Formula, System, Theory, Remark, "Base-10 log of the elementary-step rate constant, in s⁻¹, from the adsorbed initial state at 800 °C", "Base-10 log of the elementary-step rate constant, in s⁻¹, from the adsorbed initial state at 1000 °C"
otherwise chlorine-terminated Si(001)-2×1 surface, "reaction SiH3CH3(g) → SiH3* + CH3* (dissociative adsorption) at the two atoms of one dimer (bare Si and bare Si), simulation cell of area 2.36 nm²", transition-state theory on HSE06-D3(BJ)//r2SCAN+rVV10, r2SCAN+rVV10 missed its lab check on barriers; a higher saddle may lie on the way, 6.2, 7.1